With VASP (PBEsol), we obtain for WS2 grown at 700 °C (anion share 0.1) with Nb at a doping level of 10^19 cm⁻³ (remark: in holes, at the solubility limit) a log₁₀(doping limit/cm⁻³) of 20.09.

Calculations on 4H-SiC, doped with 10^18.95 cm⁻³ Al, grown at 1900 °C with anion share 1 with HSE06 defect energies in mass action (remark: in holes, at the solubility limit) yield a log₁₀(doping limit/cm⁻³) of 18.85.

Calculations on GaAs grown at 900 °C (anion share 0.7) with Be at a doping level of 10^20.5 cm⁻³ with VASP (PBEsol with hybrid band edges) (remark: in holes, at the solubility limit) yield a log₁₀(doping limit/cm⁻³) of 20.26.

With our DFT code (r2SCAN), we obtain for SnS, doped with 10^17.5 cm⁻³ Na, grown at 700 °C with anion share 1 (remark: in holes, at the solubility limit) a log₁₀(doping limit/cm⁻³) of 20.74.